Calculations on Sr6N3HCl2 (space group P-3m1) with DFT (r2SCAN) yield an effective mass of electrons of 0.83 m_0.